{"formula": "a single W adatom at a B step (with a triangular microfacet) of Os(0001)", "xc": "r²SCAN+rVV10", "remark": "this method missed its lab check on barriers", "terrace migration energy for hopping, upper terrace [eV]": 0.763, "step-edge diffusion barrier (hopping along the step's foot) [eV]": 1.130, "Ea for step descent by hopping (initial state at the upper step edge) [eV]": 0.953, "Ehrlich–Schwoebel barrier for hopping (step-descent saddle energy minus terrace saddle energy) [eV]": 0.383, "step-down diffusion barrier via atomic exchange, relative to the upper-edge site [eV]": 1.004, "Ehrlich-Schwoebel (ES) barrier, exchange mechanism, as descent saddle minus terrace saddle [eV]": 0.433}
{"formula": "InGaZnO4:B (R3m) at a doping concentration of 7.7×10²⁰ cm⁻³ (6.25% of Zn replaced)", "case": "Ga/Zn layer-ordered crystal, periodic neutral dopants on C_s sites, pristine r2SCAN cell, no SOC", "xc": "TASK on r²SCAN geometries", "remark": "the same calculation in HSE06 missed its lab check; another form is close in energy, and other methods may prefer it", "computed bandgap shift of the undoped host with the same number of added electrons and a uniform compensating background [eV]": -0.023, "shift of the absorption edge to higher energy in the dopant-free host with the same number of extra electrons in jellium [eV]": 0.906, "optical effective mass of the undoped host with the same number of electrons added in a jellium background [mₑ]": 0.399, "unscreened free-carrier plasma energy of the undoped crystal with as many electrons and a uniform neutralising background [eV]": 1.63}
{"formula": "gas-phase proton-transfer reaction Ta(CH3)3Cl2 + CH3SH → Ta(CH3S)(CH3)2Cl2 + CH4", "xc": "ωB97M-V//ωB97X-D3(BJ)", "quantum tunnelling correction factor at 100 °C from the Eckart model for the highest transition state": 2, "quantum tunnelling correction factor at 200 °C from the Eckart model for the highest transition state": 1.5, "quantum tunnelling correction factor at 300 °C from the Eckart model for the highest transition state": 1.3, "quantum tunnelling correction factor at 400 °C from the Eckart model for the highest transition state": 1.2}
{"formula": "initially bare MgO(100), with O replaced by 2 Cl at 2.8 per nm²", "case": "recoil ejection of Mg from the surface, surface-normal outward recoil, Mg with 1 Mg-O / 3 Mg-Cl bonds to the surface, 0.40 Å below the topmost atom, lateral cell 1.41 nm², 0 K", "xc": "PBEsol on r²SCAN geometries", "remark": "not checked against measurements", "unrelaxed removal energy of neutral Mg (all atoms fixed) [eV]": 9.30}
{"formula": "free-standing Hf0.5Zr0.5O2 slab (parent phase: polar orthorhombic Pca21, orientation: (100), cation layers: 6)", "case": "polar axis c, Hf and Zr in alternate planes, 1×2 cell, bare, doped with 1 Ce for Hf per 51 Å² cell, dopants in the outermost cation layer at the face with the lower vacuum level before doping", "xc": "r²SCAN+rVV10", "remark": "this method missed its lab check; the doped film is only metastable; includes a lasting rearrangement of the host", "Ce segregation energy relative to the film center, negative when favorable [eV per Ce]": -0.889}
{"formula": "H interstitial near the o-HfO2(100)/a-SiO2 interface", "case": "amorphous SiO2 layer, 1.0 Å away from interface 2, bonded to 1 oxygen when the charge is +1, and to 1 hafnium and 1 silicon when it is -1", "xc": "TASK", "remark": "one site in one model; the same calculation in HSE06 missed its lab check", "thermodynamic transition level (+1/-1) with respect to the valence band maximum of orthorhombic HfO2 [eV]": 4.08}
{"formula": "hafnium diboride (HfB2)", "sg": "P6/mmm, no. 191", "case": "iridium-for-boron substitution", "xc": "r2SCAN meta-GGA", "q_Bader(Ir) [e]": -1.84, "local magnetic moment on Ir [Bohr magnetons]": 0, "relaxation volume [Å3]": 18.6, "nearest Ir–B separation [Å]": 2.02, "nearest Ir–Hf separation [Å]": 2.61}
{"formula": "dititanium nitride (Ti2N)", "sg": "P42/mnm, no. 136", "case": "iodine diffusing interstitially, top of the 3D migration barrier, I in a 7Ti+3N environment, host Ti/N off-lattice", "xc": "r2SCAN meta-GGA", "nearest I–Ti separation [Å]": 2.39, "nearest I–N separation [Å]": 2.68, "d(I–V_Ti) with the vacancy at the nearest ideal Ti site [Å]": 1.61, "distance from I to the nearest N vacancy [Å]": 2.2}